LDA gives a 12-monolayer aluminum nitride film sandwiched between TaC and −2.4%-strained GaN with indium in channel plane 3 (remark: planes in order from the GaN) a n$_s$ of 21.2 10¹²/cm², an averaged barrier height φ$_{avg}$ of 2.28 eV, a minimum buckling height of the nitride planes of 0.58 Å, a two-dimensional electron gas (2DEG) depth of 5.62 Å and an intersubband energy separation ΔE of 1.21 eV. PBE gives TiN-gated GaN with an 8-monolayer nitride barrier (layer sequence 7×Al, 1×Ga) and In in channel monolayer 2 at strain ε = +0% (remark: planes in order from the GaN) a n$_s$ of 15.1 10¹²/cm², an averaged barrier height φ$_{avg}$ of 1.79 eV, a minimum buckling height of the nitride planes of 0.58 Å, a two-dimensional electron gas (2DEG) depth of 3.87 Å and an intersubband energy separation ΔE of 0.807 eV. DFT-PBEsol predicts that HfN on nitride planes Al·Al·Al·Al·Al·Al·Al·Al·Al·Al·Al·Al·Al·Al on GaN at −2% strain, In in channel plane 4 (remark: planes in order from the GaN) has a n$_s$ of 40.6 10¹²/cm², an averaged barrier height φ$_{avg}$ of 1.36 eV, a minimum buckling height of the nitride planes of 0.59 Å, a two-dimensional electron gas (2DEG) depth of 7.64 Å and an intersubband energy separation ΔE of 1.08 eV. DFT-PBEsol gives the TiC/AlN/GaN structure under −2.4% strain with a 13-monolayer AlN barrier and In in channel plane 2 (remark: planes in order from the GaN) a n$_s$ of 16.4 10¹²/cm², an averaged barrier height φ$_{avg}$ of 2.34 eV, a minimum buckling height of the nitride planes of 0.60 Å, a two-dimensional electron gas (2DEG) depth of 3.63 Å and an intersubband energy separation ΔE of 1.06 eV. PBE gives NbN/AlN (11 ML)/GaN at +0% strain with In in plane 4 of the channel (remark: planes in order from the GaN) a n$_s$ of 30.2 10¹²/cm², an averaged barrier height φ$_{avg}$ of 1.57 eV, a minimum buckling height of the nitride planes of 0.57 Å, a two-dimensional electron gas (2DEG) depth of 7.77 Å and an intersubband energy separation ΔE of 1.00 eV. DFT-PBEsol gives the NbC/AlN/GaN structure under −2.2% strain with a 13-monolayer AlN barrier and In in channel plane 2 (remark: planes in order from the GaN) a n$_s$ of 23.5 10¹²/cm², an averaged barrier height φ$_{avg}$ of 2.10 eV, a minimum buckling height of the nitride planes of 0.59 Å, a two-dimensional electron gas (2DEG) depth of 3.59 Å and an intersubband energy separation ΔE of 1.05 eV.